| Compound | Symmetry | System | Functional | Remark | Result |
|---|---|---|---|---|---|
| ordered Hf0.5Zr0.5O2 | Pc | (F_O + Y_Hf) complex, polar orthorhombic phase, alternating Hf/Zr (001) layers, charge state 0, O site coordinated by 2 Hf (2.04–2.13 Å) and 1 Zr (2.17 Å) | r²SCAN | such values missed their lab check, which had only other elements; the frozen core may make Hf's shifts 10 to 20% too large | initial-state Hf 4f BE shift vs. pristine bulk (one atom, 3.0 Å from defect center) 0.18 eV |
| zinc-blende GaAs | F-43m | C on As's site next to S on As's site, charge 0, atom: Ga with 1 C at 2.02 Å, 2 As at 2.49 Å and 1 S at 2.69 Å, 2.0 Å from the defect | PBEsol ΔSCF on r²SCAN geometries | such values missed their lab check, which had only other elements; one k-point can split like atoms by about 0.3 eV | Ga 2p XPS chemical shift relative to the defect-free host 0.26 eV |
| zircon-type hafnium(IV) silicate | - | (B_Si + Si_Hf) complex, charge -1, Cs symmetry, local vibrational mode: the 3rd highest of 3, in a phonon gap | PBEsol at r²SCAN's lattice | its lab check passed, but had no case like this | harmonic vibrational frequency (96-site supercell, single k-point) 778 cm⁻¹ |
| a-InZnO (In:Zn = 1:1) | - | O atom (bonded to 4 In; 3.54 Å from the defect) at interstitial H (charge -1; as a hydroxyl; nearest metals Zn at 2.4 Å, Zn at 2.5 Å, Zn at 2.6 Å, Zn at 2.8 Å and In at 3.3 Å) | LAK on r²SCAN geometries | such values missed their lab check; a learned potential made the glass; it may ionize in a larger cell; metals trap two of the electrons, and in HSE06 such forms are almost never as stable as charge +1 | ¹⁷O quadrupole coupling C_Q (eQV_zz/h) 2.41 MHz |
| diamond-cubic germanium | Fd-3m | Pd_Ge, M_tot = 1 μ_B at q = +1, M_tot = 0 μ_B at q = 0 | HISS | the spin is unsure; such values missed their lab check | emission linewidth at 0 K for electron capture by the +1 charge state 0.09 eV |
| single Mo adatom on the Si-terminated C11b MoSi2(001) surface | - | lowest-energy termination, no surface reconstruction | GGA-PBEsol | not checked against measurements; its lowest form is Mo on Si's site plus Si adatom; this ideal face wouldn't be stable in equilibrium; may not be converged with the cell's size | effective formation energy at 300 °C relative to the stoichiometric bulk crystal 2.15 eV |
| a shorted capacitor of polar (Pca21) HfO2 (001) between W(110) electrodes | - | 8 cation planes thick, bcc W strained to fit the film, abrupt single-domain model, polarization counted from cubic fluorite, with 1 O added for each outermost cation at its top interface, polarized away from the top interface | LDA on r²SCAN+rVV10 geometries | the same calculation in HSE06 missed its lab check | electron barrier height for polarization directed away from the interface 1.73 eV; Schottky barrier for electrons ΦBn (P toward the contact) 1.93 eV; EF − EV at the interface that the polarisation points away from 2.57 eV; depth of the valence-band maximum below the electrode Fermi level (P toward the interface) 2.37 eV |
| reaction HfCp(NH)* → Hf(Cp)* + NH* on Hf/N-terminated HfN(100) | - | - | harmonic transition-state theory on rev-vdW-DF2 | this method missed its lab check on barriers | log10 of the forward rate constant in s⁻¹ at 200 °C -12.8; log10 of the forward rate constant in s⁻¹ at 300 °C -8.3; log10 of the forward rate constant in s⁻¹ at 400 °C -5.2; log10 of the reverse rate coefficient in s⁻¹ per surface site at 300 °C, for unit coverages of the reacting species 9.6 |
| amorphous In-Ga-Zn-O (In:Ga:Zn = 3:2:1) | - | O atom (bonded to 3 In and 1 Ga; 3.57 Å from the defect) at interstitial H (charge +1; as a hydroxyl; nearest metals In at 2.6 Å, In at 2.6 Å, Ga at 2.6 Å, Ga at 2.7 Å and In at 3.0 Å) | LAK on r²SCAN geometries | such values missed their lab check; a learned potential made the glass | ¹⁷O quadrupole coupling C_Q (eQV_zz/h) -2.51 MHz |
| clean (110)-oriented InAs surface | - | surface In atom (bonded to 3 As, and to O of the adsorbate; 0.2 Å below the adsorbate-free surface's top heavy atom) beside the adsorbed product of the step H2O → OH* + H* (H2O dissociates at a bond to H), surface coverage 0.64 nm⁻² | r²SCAN ΔSCF on r²SCAN+rVV10 geometries | its lab check passed, but had no case like this; its calibration, in a metal, may not carry over; the product may have lower forms | In 3d5/2 binding energy (referenced to the vacuum level of the adsorbate-free surface, calibrated to one measured line) 448.75 eV |
| Si–Ge oxidation reaction between ClO⁻ and the SiH(GeH3)2–GeH3 molecular cluster model of SiGe in aqueous solution | - | 1 M etchant, +3 explicit H2O, multi-step oxidation | ωB97M-V/C-PCM//B3LYP-D4 | this method missed its lab check; the change with temperature is unreliable; only the oxidant's O transfer was searched, and its Cl transfer may be much faster; ωB97M-V's barriers for Ge and SiGe are far above those from measured etch rates | log10 k (Eyring, per bond, k in s⁻¹, 80 °C, 1 M etchant) 2.6 |
| amorphous SiO2 (low density) | - | reaction Si-O + HCl → Si-Cl + H-O of one molecule with one Si-O bond, at the saddle point for breaking a typical 1.62 Å bond between the Si under attack (4 O neighbors) and the leaving O (2 Si neighbors, bond angle 123°) | r²SCAN+rVV10 | the glass is a bond-switching model | partial charge of the attacked silicon from Bader analysis 3.19 e; Bader charge on the leaving O atom -1.49 e; AIM charge on the chlorine atom from the reactant molecule -0.74 e; Bader effective charge of the H atom that undergoes transfer 0.67 e |
| 3C-carborundum | F-43m | Cu_C, neutral defect with 3 unpaired electrons, concentration 1 × 10²⁰ cm⁻³ | PBEsol (partly with r²SCAN force constants) + T-matrix and Boltzmann transport | the same calculation in r2SCAN missed its lab check; leaves out scattering by the defect's spin or reorientation; from a small supercell, whose images affect the defect strongly | mean phonon-defect scattering rate τ⁻¹ at a frequency of 2 THz 0.98 ns⁻¹; mean phonon-defect scattering rate τ⁻¹ at a frequency of 3 THz 24 ns⁻¹; mean phonon-defect scattering rate τ⁻¹ at a frequency of 4 THz 430 ns⁻¹; mean phonon-defect scattering rate τ⁻¹ at a frequency of 6 THz 60 ns⁻¹; mean phonon-defect scattering rate τ⁻¹ at a frequency of 8 THz 130 ns⁻¹; mean phonon-defect scattering rate τ⁻¹ at a frequency of 12 THz 130 ns⁻¹ |
| isolated h-BN monolayer | - | one impact of a neutral 5 eV F atom, incident along the normal, aimed at a point 0.1 Å from the highest B atom, on a line that passes 0.10 Å from B at the top and 1.38 Å from N at the top, slab at 0 K, at the moment of the greatest force on the projectile | PBEsol on r²SCAN geometries | not checked against measurements; one trajectory, not a mean | system potential energy measured from that of the unperturbed target and the free projectile 2.74 eV |
| β-Ga2O3 | C2/m | Li on Ga's site next to a vacancy of O, on the O site with 3 Ga neighbours at a mean 1.91 Å and the Ga site with 6 O neighbours at a mean 2.00 Å, net spin 1 μB at charge -1 and 0 μB at charge -2, in a metastable form at charge -2 | DD-r²SCAN | one charge is never the lowest (negative U); such values missed their lab check | vertical absorption energy for exciting an electron from the defect at charge -2 to the conduction band 3.22 eV |
| stepped Ru(10-15) with one Ru atom at a depth of 3.9 Å replaced by Mn | - | - | rev-vdW-DF2 | - | height of Mn relative to the top atomic plane of the clean surface -3.90 Å; off-site displacement of Mn 0.01 Å; Mn–Ru NN distance 2.61 Å; net Bader charge of Mn 0.48 e; change in the total magnetic moment of the slab 1.0 μB; maximum relaxation distance of any host atom 0.04 Å |